| crystal | space group | system | method | remark | result |
|---|---|---|---|---|---|
| alpha-quartz SiO2 | P3221 | C on O's site next to Mg on Si's site, charge 0, spin 1, about C1 symmetry, nucleus: O with 2 Si at 1.61 to 1.62 Å, 3.09 Å from the atom with the most spin | r2SCAN on HSE06 geometries | the ground state is unsure | ¹⁷O quadrupolar coupling constant CQ -5.25 MHz; site spin magnetisation (Voronoi-cell integration) 0.018 electrons |
| monoclinic HfO2 | P21/c | interstitial N next to interstitial N, charge +1, spin 1/2, about C1 symmetry, nucleus: O with 3 Hf at 2.04 to 2.12 Å, 2.53 Å from the atom with the most spin | r2SCAN on HSE06 geometries | this charge is never the stable one; the sign means little, as η is near 1 | ¹⁷O quadrupolar coupling constant CQ -0.81 MHz |